AgCdSeF (No. 129) by PET-MAD-S 1.6 (machine-learned potential) → E_form -1.05 eV/atom
Cr2N (No. 60) by OFR2 → E_form -0.44 eV/atom; vs measured: Cr2N (P-31m): formation enthalpy -125.52 kJ/mol (single crystal, 298.15 K, adopted from combustion calorimetry and nitrogen equilibrium pressures)
Al3S4 (C2/m) by HSE06 (remark: doubtful: it includes the strain energy of another functional's geometry) → E_form -0.99 eV/atom
Zr6GeSb2 (No. 189), ordered P-62m structure with 42% unlike-atom pairs by LDA (remark: doubtful: it includes the strain energy of another functional's geometry) → E_form -0.67 eV/atom
TiTa2W4 (No. 12) by r2SCAN → E_form -0.04 eV/atom
Pt2PdSi2 (No. 127) by HSE06 (remark: doubtful: it includes the strain energy of another functional's geometry) → E_form -0.67 eV/atom
PbAl2HfO6 (No. 38) by WC (remark: doubtful: it includes the strain energy of another functional's geometry) → E_form -2.73 eV/atom
MgAl2GeO6 (No. 146) by HSE06 → E_form -2.70 eV/atom
Rh2Cu7 (Fmmm) by HSE06 → E_form 0.03 eV/atom
Pb2Zn2SeTe3 (P-4m2) by AM05 (remark: doubtful: it includes the strain energy of another functional's geometry) → E_form -0.23 eV/atom
CoNi2In (No. 119) by r2SCAN → E_form 0.09 eV/atom
CrMnF6 (No. 148) by r2SCAN → E_form -2.92 eV/atom
Sr3Zn6Al3PbGe2 (No. 42) by PBEsol → E_form -0.31 eV/atom
LiNaBi2Ti4O12 (No. 38) by SevenNet-0 (machine-learned potential) → E_form -2.48 eV/atom
Sr2BiSbO2Te3 (Cm) by HSE06 → E_form -1.44 eV/atom
Fe2AuPdNi4 (No. 123) by SevenNet-0 (machine-learned potential) → E_form 0.06 eV/atom
BeHgC2N4 (No. 21) by LDA (remark: doubtful: it includes the strain energy of another functional's geometry) → E_form -0.17 eV/atom
In2CoAu3Sn3 (No. 156) by vdW-DF2 (remark: not the ground state; doubtful: it includes the strain energy of another functional's geometry) → E_form 0.15 eV/atom
Zr2OF5 (No. 139) by SevenNet-l3i5 (machine-learned potential) → E_form -3.50 eV/atom
Rb2KHoF6 (No. 87) by PBEsol → E_form -3.27 eV/atom
LuCu6Se8 (No. 225) by HSE06 → E_form -0.35 eV/atom
SbCuTe2 (P21/m) by PBEsol → E_form -0.04 eV/atom
GaBN2 (No. 12) by SevenNet-0 (machine-learned potential) (remark: doubtful: it includes the strain energy of another functional's geometry) → E_form -0.50 eV/atom
Ag12InSn2 (No. 87) by TM (remark: doubtful: it includes the strain energy of another functional's geometry) → E_form -0.06 eV/atom